Calculated properties

According to HSEsol, rhombohedral FeLa2LiO6 in R-3 (-1% biaxial strain in the (11-20) plane) (remark: not the ground state; doubtful) has a mean electron effective mass of 1.49 electron masses.
At the r²SCAN level, wolframite-type magnesium tungsten oxide (+0.5% biaxial strain in the (001) plane) shows a mean electron effective mass of 2.23 electron masses.
According to DFT-LDA, hexagonal ZnHgMgSe3 in P63mc (at 6 GPa) has a mean electron effective mass of 0.07 electron masses.
According to GLLB-SC, monoclinic CdBH5 in C2/c has a mean electron effective mass of 0.65 electron masses.
At the AK13 level, ilmenite-type zinc metagermanate in R-3 shows a mean electron effective mass of 0.30 electron masses.
According to r²SCAN+D3(BJ), C4H4N6S2 in C2/c (at 2 GPa) (remark: doubtful: two programs disagree under rVV10) has a mean electron effective mass of 4.19 electron masses.
At the vdW-DF2 level, CdI2-type SiS2 in P-3m1 (+4.5% shear strain between [0001] and [11-20]) (remark: doubtful) shows a mean electron effective mass of 0.41 electron masses.
At the GGA-PBEsol level, tetragonal Sr2TeSe2 in I4/mmm (at 2 GPa) shows a mean electron effective mass of 0.30 electron masses.
According to MS-PBEl, Se3S2 in Cc has a mean electron effective mass of 0.81 electron masses.
At the rev-vdW-DF2 level, monoclinic ordered HgSe0.75S0.25 in Cm shows a mean electron effective mass of 0.31 electron masses.
According to r²SCAN, Mg2Si2SbPAs2 in P1 has a mean electron effective mass of 0.40 electron masses.
At the GGA-PBEsol level, monoclinic InSc4YN6 in P2/m shows a mean electron effective mass of 0.24 electron masses.
According to r²SCAN+D3(BJ), monoclinic zirconium molybdate in C2/m (-0.8% uniaxial strain along [001]) has a mean electron effective mass of 1.00 electron masses.
According to r²SCAN+D3(BJ), monoclinic C5H8Te3 in C2/c has a mean electron effective mass of 1.00 electron masses.
According to r²SCAN+rVV10, monoclinic PbGe2Cl6 in C2/m (-3% uniaxial strain along [100], other dimensions held) has a mean electron effective mass of 0.52 electron masses.
At the DFT-LDA level, trigonal CoCdCsH6 in P312 (at 9 GPa) shows a mean electron effective mass of 0.90 electron masses.
According to TASK, monoclinic ZrHf2Ba2O8 in C2/m has a mean electron effective mass of 1.37 electron masses.
At the r²SCAN level, monoclinic Bi5V2O12 in C2/m (spins ferromagnetic) (remark: doubtful) shows a mean electron effective mass of 3.00 electron masses.
According to GGA-PBEsol, monoclinic gallium antimonate in C2/m (+1.5% shear strain between [010] and [001]) has a mean electron effective mass of 0.22 electron masses.
According to r²SCAN, tetragonal MgPb4S3Se2 in I4mm (+1.5% shear strain between [100] and [001]) (remark: doubtful: the cells may differ in a second way, such as a distortion that only some of them made, so their differences needn't come from the stated change) has a mean electron effective mass of 0.36 electron masses.
According to DFT-LDA, monoclinic AlSc3In2N6 in Pm has a mean electron effective mass of 0.50 electron masses.
At the GGA-PBEsol level, Fr2NiH4 in I4/mmm (on the lattice of Fr2PtH4) shows a mean electron effective mass of 0.54 electron masses.
At the HSE level, cubic Ta3Ba4NaO12 in Im-3m (+4.5% shear strain between [110] and [001]) (remark: doubtful: the result may have an error that comes from the set-up or the analysis) shows a mean electron effective mass of 0.76 electron masses.
At the DFT-LDA level, GaNbO4 in C2/m (+0.75% uniaxial strain along [100]) shows a mean electron effective mass of 1.78 electron masses.